When an interstitial In atom in porous organosilicate glass (SiCOH) with two methyls per three Si atoms (lowest-energy site per supercell, averaged over supercells) is calculated with r2SCAN+rVV10 on r2SCAN geometries (remark: not checked against measurements; the glass is a bond-switching model; inside a band), the E(2+/+) - E_VBM is -0.52 eV.

When the Se monovacancy in free-standing puckered SnSe monolayer is calculated with dielectric-dependent range-separated hybrid r2SCAN (remark: an unsure charge correction; such values missed their lab check), the E(2+/+) - E_VBM is 0.56 eV, the E_CBM - E(2+/+) is 1.63 eV, the CTL (+2/+1) w.r.t. vacuum is -4.52 eV, the E(0/2-) - E_VBM is 1.38 eV, the E_CBM - E(0/2-) is 0.81 eV and the CTL (0/-2) w.r.t. vacuum is -3.70 eV.

When Ta on Mo's site in 2H-MoSe2 (P63/mmc) is calculated with r2SCAN+rVV10 with HSE06 band edges + a hydrogenic model with r2SCAN's band mass (remark: spin-orbit coupling matters here, and is left out; less sure for a partly filled d or f shell; this method missed its lab check), the E(0/-) - E_VBM is 0.08 eV and the E_CBM - E(0/-) is 1.31 eV.

We ran r²SCAN on a Sb atom occupying a La lattice site (Sb_{La}) in hexagonal lanthanum sesquioxide (No. 164) (ground-state configuration in each charge state) (remark: not checked against measurements) and found that its E(2+/0) - E_VBM is 1.71 eV, its pressure coefficient of ε(+2/0) − EV is -8 meV/GPa and its pressure coefficient of the depth of the (+2/0) charge transition level below the conduction band edge is 10 meV/GPa.

We ran DD-r2SCAN on Se on O's site in monoclinic HfO2 (P21/c) (in its lowest form at each charge) (remark: not checked against measurements) and found that its E(2+/0) - E_VBM is 2.62 eV, its pressure coefficient of ε(+2/0) − EV is -9 meV/GPa and its pressure coefficient of the depth of the (+2/0) charge transition level below the conduction band edge is 17 meV/GPa.

We ran r2SCAN+rVV10 with HSE06 band edges on interstitial Cr in h-BN (P63/mmc) (remark: a lower state may be missing; less sure for a partly filled d or f shell; the host's gap may be too narrow) and found that its E(+/0) - E_VBM is 3.61 eV, its E_CBM - E(+/0) is 1.90 eV, its E(0/-) - E_VBM is 5.26 eV and its E_CBM - E(0/-) is 0.25 eV.

We ran r2SCAN with HSE06 band edges + a hydrogenic model with r2SCAN's band mass on a Li atom occupying a Zn lattice site (Li_{Zn}) in cubic zinc monoselenide (remark: the host's gap may be too narrow; this method missed its lab check) and found that its E(0/-) - E_VBM is 0.11 eV and its E_CBM - E(0/-) is 2.31 eV. When ZnSe (F-43m) is measured, the defect level above the valence band is 114 meV (for Li, acceptor, cation site).

When Al at an interstitial site (Alᵢ) in rutile tin(IV) oxide (No. 136) is calculated with r2SCAN with HSE06 band edges + a hydrogenic model with r2SCAN's band mass (remark: a lower state may be missing; an unsure finite-size correction; the host's gap may be too narrow), the E(3+/2+) - E_VBM is 2.63 eV and the E_CBM - E(3+/2+) is 0.22 eV.

We ran DD-PBE0 on r2SCAN geometries on Cu interstitial in a-HfO₂ (lowest-energy site per supercell, averaged over supercells) (remark: not checked against measurements; a learned potential made the glass; charge or spin leaves the guest in some cells) and found that its E(+/-) - E_VBM is 4.52 eV.

When substitutional Sb on the S site in freestanding 1T-HfS₂ monolayer is calculated with HSE06 (remark: such values missed their lab check), the E(0/-) - E_VBM is 1.46 eV, the E_CBM - E(0/-) is 0.73 eV and the CTL (0/-1) w.r.t. vacuum is -5.60 eV.

When an O interstitial (Oᵢ) in α-quartz silicon(IV) oxide (No. 154) (total magnetization (μB): 1 for q = -1, 0 for q = -2, metastable minimum for q = -2) is calculated with DD-r2SCAN, the E(-/2-) - E_VBM is 6.30 eV and the E_CBM - E(-/2-) is 4.29 eV.

We ran HSE06 on W at an interstitial site (Wᵢ) in ordered Hf₀.₅Zr₀.₅O₂ (No. 2) (ordered alloy) (remark: a lower state may be missing; spin-orbit coupling matters here, and is left out; less sure for a partly filled d or f shell; the host's gap may be too narrow; this method missed its lab check) and found that its E(2+/+) - E_VBM is 3.89 eV, its E_CBM - E(2+/+) is 1.56 eV, its E(+/0) - E_VBM is 4.30 eV and its E_CBM - E(+/0) is 1.15 eV.